DFT-PBEsol run on PbSrC4N4S4 in C2 finished: average electron effective mass = 0.83 m_0
GFN1-xTB (tight binding) run on ordered W0.25Mo0.75S2 in P-6m2 (remark: doubtful: it relaxed to a cell whose proportions differ from the given one's by over 8%) finished: average electron effective mass = 0.90 m_0
BLYP run on PtPdBa2H8 in C2/m finished: average electron effective mass = 0.39 m_0
optPBE-vdW run on AgLi2SbS4 in I-42m finished: average electron effective mass = 0.29 m_0
DFT-r2SCAN run on AlIrFeHf in F-43m (remark: doubtful) finished: average electron effective mass = 0.42 m_0
vdW-DF run on trisodium vanadate in P-43m (remark: doubtful) finished: average electron effective mass = 3.21 m_0
DFT-PBEsol run on ordered CaS0.2Se0.8 in Immm (remark: doubtful) finished: average electron effective mass = 0.38 m_0
DFT (LDA) run on LaSb2O4Br in P4/mmm finished: average electron effective mass = 0.24 m_0
DFT-PBEsol run on HgTlCsS2 in P2/c finished: average electron effective mass = 0.37 m_0
DFT-PBEsol run on BiLi2NaBr6 in R-3 finished: average electron effective mass = 0.72 m_0
r2SCAN-L run on Zn3S2Te in I-4m2 finished: average electron effective mass = 0.16 m_0
DFT-PBEsol run on AgScO2 in P63/mmc, -1% equibiaxial strain in (0001) finished: average electron effective mass = 0.57 m_0
DFT-r2SCAN run on BaCaAs2 in P-6m2 (remark: doubtful: the gap is so narrow that the bands may be inverted) finished: average electron effective mass = 0.23 m_0
DFT-r2SCAN run on HgBaCsSb in F-43m finished: average electron effective mass = 0.21 m_0
DFT-PBEsol run on ordered Ba0.75Ca0.25Te in P4/mmm finished: average electron effective mass = 0.36 m_0
r2SCAN+rVV10 run on Cd4BeS5 in I-4m2 finished: average electron effective mass = 0.19 m_0
MGGAC run on H2GaBr5 in P1 finished: average electron effective mass = 1.12 m_0
DFT-r2SCAN run on ScBiV2O8 in I-4m2 finished: average electron effective mass = 1.38 m_0
DFT-r2SCAN run on AlGaS3 in R32 finished: average electron effective mass = 0.49 m_0
DFT-r2SCAN run on ordered Cs0.5Rb0.5CaAs in P4mm finished: average electron effective mass = 0.25 m_0
DFT-PBEsol run on MgZn2C3N6 in C2/m finished: average electron effective mass = 0.78 m_0
DFT (LDA) run on Sc2H2ClBr3 in P3m1 finished: average electron effective mass = 1.49 m_0
DFT-r2SCAN run on Cd2KCsOSe2 in Cm finished: average electron effective mass = 0.24 m_0
rev-vdW-DF2 run on PbSr4Te5 in I4/m finished: average electron effective mass = 0.18 m_0
DFT-HSE06 run on ScGa4YN6 in P3m1 finished: average electron effective mass = 0.24 m_0
DFT-PBEsol run on ordered Hg0.4Zn0.6S0.8Se0.2 in I-4m2 finished: average electron effective mass = 0.06 m_0
BLYP run on BiTl2Ag3O6 in C2/m finished: average electron effective mass = 1.17 m_0
TM run on Ba4Sr2Te5S in Cm (remark: doubtful) finished: average electron effective mass = 0.38 m_0
DFT-PBEsol run on TaLaBa2Se6 in R-3 finished: average electron effective mass = 0.36 m_0
DFT-PBEsol run on LuLiRb2F6 in Fm-3m finished: average electron effective mass = 0.49 m_0
DFT-r2SCAN run on ordered Cs0.25Rb0.5K0.25H in Cmmm finished: average electron effective mass = 0.51 m_0
vdW-DF3-opt2 run on RbTlHfF6 in P312 finished: average electron effective mass = 1.26 m_0